Computed values

- reaction Ru(CH3NC(CH3)NCH2)(Me-amd)(CO)2* → Ru(Me-amd)(CO)2* + CH3NC(CH3)NCH2* on Ru(0001), Me-amd: N,N'-dimethylacetamidinate: harmonic transition-state theory on optB88-vdW//rev-vdW-DF2 (remark: the same calculation in rev-vdW-DF2 missed its lab check on barriers; the barrier may be far too high, as the path may not begin at the reactant's lowest pose; no saddle, as the path falls straight to the products) log10 of the forward rate constant in s⁻¹ at 200 °C 9.6, log10 of the forward rate constant in s⁻¹ at 300 °C 10.1, log10 of the forward rate constant in s⁻¹ at 400 °C 10.5, log10 of the reverse rate coefficient in s⁻¹ per surface site at 300 °C, for unit coverages of the reacting species 4.2